With DFT-r2SCAN, we obtain for Al2O3 in Pm a lattice constant a of 7.202 Å, a lattice constant b of 3.043 Å and a cell parameter along the c axis of 7.586 Å.